MACE-MPA-0 (machine-learned potential) gives Cs1 F6 Nb1 (space group R-3) (under uniaxial strain of -0.5% in the [0001] direction) (remark: doubtful) an energy relative to the unstrained cell of 0.048 meV/atom and a uniaxial stress, positive in tension of -0.142 GPa.

GGA-PBEsol gives Cd1 Fe1 O2 (space group P4/mmm) (under 3 GPa) a lattice constant a of 3.830 Å, a density of 7.424 g/cm³, a mean distance to the nearest neighbour of 2.049 Å, a shortest distance from Fe to its first shell of neighbours of 1.915 Å, a longest distance from Fe to its first shell of neighbours of 1.915 Å and a change in volume of -2.151 %.

GLLB-SC predicts that Nb1 O10 Sb2 Ta1 (space group Pm) (under biaxial strain of +1.5% in the (100) plane) has a hole mass (harmonic mean over directions) of 2.474 m_e.

GGA-PBEsol predicts that Bi1 Fe1 O6 Sc2 (space group Cm) (remark: doubtful) has a hole mass (harmonic mean over directions) of 1.793 m_e.

GGA-PBE predicts that S4 V1 W1 (space group R3m) (using the WMoS4 cell parameters) has a density of states within about 0.2 eV of the Fermi level of 0.260 states/eV per atom, a spin polarisation near the Fermi level of -44.62 % and a largest spin moment on one atom of 0.964 μB.

GGA-PBEsol gives Pd4 Pt1 (space group R-3m) (under uniaxial strain of +2% in the [0001] direction) a density of states within about 0.2 eV of the Fermi level of 1.988 states/eV per atom, an energy relative to the unstrained cell of 3.627 meV/atom and a uniaxial stress, positive in tension of 4.074 GPa.

GGA-PBE predicts that erniggliite (Tl2As2SnS6) has a lowest optical phonon at the zone centre (negative if imaginary) of 32.29 cm⁻¹.

GGA-PBE predicts that Cd1 Cl1 Hg1 P1 (space group Pmm2) (under biaxial strain of +1.2% in the (010) plane) has a volume of 30 Å³ per atom.

GGA-PBE gives PbSiC2 (space group P3m1) a volume of 14 Å³ per atom.

PW91 predicts that Ru3Rh (space group R-3m) has a density of states within about 0.2 eV of the Fermi level of 1.090 states/eV per atom and a mean Fermi velocity of 5.491 10⁵ m/s.

r²SCAN gives Al1 Ba1 Si1 (space group P-6m2) (-1.5% equibiaxial strain in (0001), other strain components zero) a mean distance to the nearest neighbour of 2.822 Å, a shortest distance from Al to its first shell of neighbours of 2.446 Å and a longest distance from Al to its first shell of neighbours of 2.446 Å.

RPBE gives Ge4 Mo1 Ti3 (space group R3) (using the MoMn3Ge4 cell parameters) a density of states within about 0.2 eV of the Fermi level of 0.655 states/eV per atom.

revTPSS predicts that Fe2 Mn1 (space group P-3m1) has a density of states within about 0.2 eV of the Fermi level of 1.067 states/eV per atom, a mean Fermi velocity of 3.092 10⁵ m/s, a spin polarisation near the Fermi level of 51.47 % and a largest spin moment on one atom of 2.078 μB.

LDA gives C2 Ta1 W1 (space group P4/mmm) (using the TaNbC2 cell parameters) a density of states within about 0.2 eV of the Fermi level of 0.430 states/eV per atom and a mean Fermi velocity of 7.804 10⁵ m/s.

GGA-PBE predicts that Ga1 N3 Sc1 Y1 (space group P3m1) (using the YScInN3 cell parameters) has a calculated smallest direct gap of 1.884 eV.

vdW-DF-cx gives Pb1 Se2 Zn1 (space group P4mm) (under 2 GPa) a density of states within about 0.2 eV of the Fermi level of 0.235 states/eV per atom and a mean Fermi velocity of 4.783 10⁵ m/s.